{"formula": "GaAs (F-43m) at 6.25% Zr occupancy of the Ga site (1.4×10²¹ Zr atoms per cm³)", "case": "periodic neutral impurities, r2SCAN lattice of the undoped host, spin-orbit coupling neglected", "xc": "HSE06 on r2SCAN geometries", "remark": "not checked against measurements", "mean energy of the third-lowest majority-spin Zr d level in the conduction band above the valence band edge [eV]": 4.33, "bottom of the third-lowest majority-spin Zr d level in the conduction band (above the valence band edge) [eV]": 4.33, "top of the third-lowest majority-spin Zr d level in the conduction band (above the valence band edge) [eV]": 4.33, "third-lowest majority-spin Zr-d level occupancy in the conduction band [%]": 0.0, "share on Zr of the third-lowest majority-spin Zr d level in the conduction band [%]": 38}